Computed values

At the DFT-PBEsol level, Ca2MnS3 [C2/m] (at 2 GPa) (remark: doubtful) shows a hole mass (harmonic mean over directions) of 0.954 m_e.

At the DFT-PBEsol level, Ti2Au2AlGa [No. 115] shows a hole mass (harmonic mean over directions) of 1.558 m_e, a shear modulus (Hill average) of 54.21 GPa, a Young's modulus (Hill average) of 143.0 GPa, an elastic constant C11 of 214.9 GPa and an elastic constant C12 of 71.73 GPa.

At the rVV10 level, SrTa2O6 (strontium metatantalate) [No. 123] (remark: doubtful) shows a hole mass (harmonic mean over directions) of 1.451 m_e.

According to TASK, Sc2InSbO6 [No. 146] has a hole mass (harmonic mean over directions) of 3.255 m_e.